Simulation summary

formula & system & functional & remark & result \\
\hline
bare Si(100), with buckled dimers (p(2×2)) & surface Si atom (bonded to 3 Si, and to O of the adsorbate; 0.5 Å below the adsorbate-free surface's top heavy atom) beside intact adsorbed EtOH, coverage 0.85 per nm² & PBEsol ΔSCF on r2SCAN+rVV10 geometries & - & Si 2p3/2 XPS peak position on a binding-energy scale zeroed at the adsorbate-free surface's vacuum level and calibrated with one measured line 105.23 eV; Si 2p3/2 binding energy shift relative to the substrate peak 0.89 eV \\
α-cristobalite SiO$_{2}$(101) surface with 4.9 single silanol groups per nm² & Si atom (in C4H13N2Si; bonded to H and 2 N, and to O of the surface) of the adsorbed product of the step O-H* + SiH(NMe2)3 → O-SiH(NMe2)2* + HNMe2, coverage 0.61 per nm² & r2SCAN ΔSCF on r2SCAN+rVV10 geometries & its lab check passed, but had no case like this; the product may have lower forms & Si 2p3/2 XPS peak position on a binding-energy scale zeroed at the adsorbate-free surface's vacuum level and calibrated with one measured line 107.30 eV; Si 2p3/2 binding energy shift relative to the substrate peak -1.35 eV; Si 2p3/2 CLS in the initial-state approximation, relative to the substrate peak -1.10 eV; ΔBE_final(Si 2p3/2) vs. substrate peak -0.25 eV \\